crystal  symmetry  system  functional  remark  result
amorphous InGaO_x (In/Ga = 2/1)  -  In atom (bonded to 6 O at 2.09 to 2.28 Å), non-defective cell, melt-quench realization 6  DFT (r2SCAN)  such values missed their lab check, which had only other elements; a learned potential made the glass  ¹¹⁵In quadrupolar coupling constant C_Q -95 MHz; EFG asymmetry parameter η 0.69
gaseous SeO2(OH)  -  name: hydroxodioxoselenium  G0W0@ωB97X-D3(BJ)//ωB97X-D3(BJ)  not checked against measurements  binding energy of occupied level 19 counted down from the HOMO, degenerate levels counted once 31.9 eV; binding energy of occupied level 20 counted down from the HOMO, degenerate levels counted once 34.0 eV
theta-aluminum oxide  C2/m, no. 12  interstitial hydrogen atom paired with a substitutional nitrogen impurity at the oxygen site (Hᵢ–N_O), ground-state structure at each charge state q  DFT (r2SCAN)  the pair may not be bound; not checked against measurements  V_rel (q = -2, E_F = VBM) 10.1 Å^3; relaxation volume in charge state -2 with the Fermi level at the conduction band minimum -4.3 Å^3; formation energy shift per percent of tensile biaxial (001) strain, q = -2, at E_F = E_V -161 meV/%; strain sensitivity of the charged-state formation energy at the VBM, q = -2, uniaxial tensile stress along [100], signed per unit tensile strain -66 meV/%
aminated m-HfO₂(001) carrying 3.8 μ2-NH₂ and 3.8 μ2-OH per nm²  -  band of the symmetric N-H stretch of NH2 bonded to two Hf (3 modes per cell) at the reacting site before the step N-H* + HfCl4 → N-HfCl3* + HCl, A_cell = 1.1 nm²  r2SCAN+rVV10  -  average bond length for the stretching mode 1.014 Å; k_∥ (Cartesian, interatomic, along the bond) 40.9 eV/Å²
4H-SiC  P63mc  Ga on Si's site next to interstitial C, 4H polytype, charge 0, spin 1/2, on the quasi-cubic site of Si, about Cs symmetry, nucleus: C with 4 Si at 1.88 to 1.91 Å, 2.72 Å from the atom with the most spin, mean of 2 alike  r2SCAN on HSE06 geometries  in a test radical the isotropic part was over 25% off the all-electron value  isotropic ¹³C hyperfine coupling constant 50.7 MHz; ¹³C anisotropic hyperfine parameter b (A∥ = a + 2b) 4.50 MHz
the aqueous cleavage of the Ge-Si bond of GeH3-SiH3 (a cluster model of SiGe) by water (helped by NH3)  -  3 further explicit waters, etchant at 1 mol/L, direct path with no adduct  r2SCAN-D4/SMD//B3LYP-D4  this method missed its lab check  G(reactant complex) − G(separated reactants) at 25 °C 29.2 kJ/mol; relative Gibbs energy ΔG of the intermediate (bond cleaved, incoming group bound to the central atom, 25 °C, separated reactants as zero) 132.0 kJ/mol; relative Gibbs energy of TS2 (hydrogen transfer, 25 °C, separated reactants as zero) 128.1 kJ/mol; Gibbs free energy change from the separated reactants to the product complex at 25 °C 27.8 kJ/mol
bare Ta(100) surface  -  recoil ejection of Ta from the surface, recoil atom: outermost Ta, Ta–Ta bonds to surface: 9, direction: outward normal, recoil energy: 9.841 eV, cell area: 0.87 nm², temperature: 0 K, trajectories: 1  r2SCAN molecular dynamics  -  attractive force drawing Ta back to the surface after 16.53 fs 3.57 eV/Å; attractive force drawing Ta back to the surface after 35.06 fs 3.78 eV/Å; attractive force drawing Ta back to the surface after 52.64 fs 3.43 eV/Å; attractive force drawing Ta back to the surface after 77.42 fs 2.76 eV/Å; attractive force drawing Ta back to the surface after 107.81 fs 1.94 eV/Å; attractive force drawing Ta back to the surface after 143.53 fs 1.30 eV/Å
magnesium aluminate spinel  -  substitutional iridium impurity at the magnesium site (Ir_Mg), chemical potentials referenced to the elemental phases  hybrid DFT (HSE06)  a hybrid suits this metal reservoir poorly; not checked against measurements  ΔE_f(q = -2) with the Fermi energy at the VBM 19.70 eV; ΔE_f(q = -3) with the Fermi energy at the VBM 26.13 eV
the aqueous equilibrium [Bi(SO4)(H2O)6]⁺ + H2O ⇌ [Bi(SO4)(OH)(H2O)6] + H⁺  -  ligand, in any protonation state: sulfate  PBE0-D3(BJ)/SMD//B3LYP-D4 with 12 explicit outer waters  the same calculation in ωB97M-V/SMD missed its lab check; the method's mean absolute error on like measurements is 2.2 log units  pKa value at 25 °C 2.8
a-InGaZnO₄ surface at a coverage of 6.9 OH/nm²  -  band of the bend of OH bonded to Ga and In (the lower in wavenumber of 2 such; one mode per cell) at the reacting site before the step O-H* + O-MoO2Cl* → (O)2MoO2* + HCl (earlier: MoO2Cl2 binds at O-H and loses Cl as HCl), A_cell = 1.2 nm²  rev-vdW-DF2  such values missed their lab check in r2SCAN+rVV10; one small patch, and a learned potential made the glass  harmonic frequency ω 667 cm⁻¹
bare Mo(110) surface  -  band of the antisymmetric W-F stretch of F bonded to Mo and W (the lower in wavenumber of 2 such; one mode per cell) at the reacting site before the step WF4* → WF3* + F* (earlier: WF6 dissociates at its bond to F, then the fragment gives F to the face), A_cell = 1.1 nm²  r2SCAN+rVV10  -  average bond length for the stretching mode 1.981 Å; k_∥ (Cartesian, interatomic, along the bond) 13.5 eV/Å²
Si(111), with one OH on each top Si atom  -  band of the symmetric Mo-O stretch of O bonded to Mo (one mode per cell) at the reacting site after the step O-H* + MoO2Cl2 → O-MoO2Cl* + HCl, 1.2 nm² cell  rev-vdW-DF2  an idealized termination; the product may have lower forms  harmonic frequency ω 958 cm⁻¹
HCOO(ads) → HCO(ads) + O(ads) on the Rh(100) surface  -  -  optB88-vdW//rev-vdW-DF2  not checked against measurements  reaction energy E_rxn, non-interacting separate adsorbates 0.06 eV
gas-phase ligand-exchange reaction Sn(CH₃)₄ + SiCl(CH₃)₃ → Sn(CH₃)₃Cl + Si(CH₃)₄  -  -  PW6B95-D3(BJ)//ωB97X-D3(BJ)  not checked against measurements  ΔH_r(T = 298 K) -18.0 kJ/mol
bare θ-TaN(0001), ending in Ta  -  ordered monolayer of the thiol C12H26S (R-SH → RS* + ½ H2, R = dodecyl), 4.48 molecules per nm², 1 per cell  rev-vdW-DF2  this kind of calculation missed its lab check  d_SAM (top uncoated-surface atom to top adsorbate atom, excl. H) 13.6 Å
hydroxylated bixbyite Y2O3(111), with 3.1 bridging OH per nm²  -  reaction O-H* + WF6 → O-WF5* + HF (first ligand exchange), 1.94 nm² cell  RPBE//r2SCAN+rVV10  r2SCAN+rVV10 missed its lab check on barriers; a higher saddle may lie on the way; a more strongly bound state lies off this path; other bonds change too  activation energy with respect to the adsorbed reactant 1.61 eV
the aqueous cleavage of the Ga-N bond of Ga(OH)F(H2O)-NHGa(OH)2(H2O) (a cluster model of GaN) by HF with H3O⁺  -  3 further explicit waters, etchant at 1 mol/L, its parts already together, a path on which the metal first binds the new group  ωB97M-V/SMD//B3LYP-D4  this method missed its lab check; the metal has fewer neighbors than in many solids, so may react far more easily than its film; the metal may hold too few waters; ωB97M-V's barriers on metals are below measured ones; forms with a further bridge, which can be much lower, were left out  Gibbs free energy barrier at 25 °C (largest rise from the reactants or any preceding minimum) 73.1 kJ/mol; log10 k (Eyring, per bond, k in s⁻¹, 25 °C, 1 M preassociated etchant) 0.0
the sublimation 1/3 Al3(C6H18PSi2)3H6(s) → AlC6H20PSi2(g) (C6H18PSi2 has SMILES C[Si](C)(C)[P-][Si](C)(C)C)  -  molecular crystal, space group P63  rev-vdW-DF2  this method missed its lab check on differences between like compounds; this functional's sublimation energies depend on the pseudopotentials  electronic sublimation energy (no vibrational corrections) 182.8 kJ/mol; molar enthalpy of sublimation at T = 298 K 176.5 kJ/mol
bare W(110) surface  -  band of the C-C stretch of CH bonded to two C and W (mixed with the bend of CH bonded to two C and W; the higher in wavenumber of 2 such; 2 modes per cell) at the reacting site after the step RuCp2 → Ru(C5H5)* + C5H5*, A_cell = 1.1 nm²  r2SCAN+rVV10  such values missed their lab check in r2SCAN+rVV10; the product may have lower forms  harmonic frequency ω of the band's lowest-frequency mode 1215 cm⁻¹; highest harmonic frequency in the band 1226 cm⁻¹
adsorbed rhenium cluster of 3 atoms on the clean W-terminated WC(0001) surface  -  before reaction with the surface  r2SCAN+rVV10  this method missed its lab check  energy difference between heaped or upright and flat-lying structures (former minus latter) 3.12 eV
a free-standing (01-12) film of 8 cation layers cut from α (corundum, R-3c) Al2O3  -  indexed on a 4.8 × 4.8 × 13.0 Å cell, 2×2 cell, bare, doped with 1 La for Al per 97 Å² cell, dopants in the middle layers  LDA on r2SCAN+rVV10 geometries  not checked against measurements  solution energy (taking up hexagonal La2O3 and giving off corundum) 3.715 eV per La; doping-induced change in vacuum-level offset (absolute value) 0.29 eV
solid Cr(C₄H₆)(CO)₄ (SMILES of C₄H₆: C=CC=C)  -  molecular crystal, SG P1̄, 2 f.u./primitive cell  PBE0-D4//rev-vdW-DF2  the same calculation in rev-vdW-DF2 missed its lab check on differences between like compounds  electronic sublimation energy (no vibrational corrections) 81.1 kJ/mol; molar enthalpy of sublimation at T = 298 K 75.5 kJ/mol; D4 dispersion correction to the static sublimation energy 80.1 kJ/mol
AlAs (F-43m) with Se on 1.56% of the As sites (3.4×10²⁰ cm⁻³)  -  periodic array of neutral dopants, at the undoped r2SCAN lattice, no spin-orbit coupling  TASK on r2SCAN geometries  not checked against measurements  E_F relative to the CB edge (undoped host, rigid bands, equal number of added electrons) 0.231 eV; DOS at the Fermi level in the rigid-band approximation (undoped host, same electron density) 2.4e+21 per eV per cm³
a-Ga₂O₃  -  O atom (bonded to 3 Ga at 1.87 to 1.95 Å), non-defective cell, melt-quench realization 5  HSE06 on r2SCAN geometries  such values missed their lab check; a learned potential made the glass  ¹⁷O quadrupole coupling C_Q (eQV_zz/h) 5.71 MHz